First-principles data

- NaB3As (P-3m1): r2SCAN+rVV10 formation energy per atom -0.2 eV atom⁻¹
- Ni5Cu10C2 (P3m1): r²SCAN mass per unit volume 8.79 g/cm³, E_compound − E_competing phases 90 meV atom⁻¹, E_coh per atom 4.47 eV atom⁻¹, electronic density of states at the Fermi level N(E_F) 0.44 per eV per atom
- ZnAl (P-6m2): r²SCAN mass per unit volume 4.96 g/cm³, E_compound − E_competing phases 84 meV atom⁻¹, E_coh per atom 2.45 eV atom⁻¹, electronic density of states at the Fermi level N(E_F) 0.34 per eV per atom
- Ir19Al16Si26 (C2): r²SCAN V/N 15 Å3/atom
- Cs2LuYSi2S8 (P1): HSE06 theoretical direct band gap 4.04 eV
- Ga(SeH)Se (Cc): r²SCAN V/N 22 Å3/atom
- MnFeCo2 (102) (P4/mmm): r²SCAN vacuum work function 4.5 eV
- Ba2OTe (P4/nmm): r²SCAN net spin moment 0.0 Bohr magnetons per atom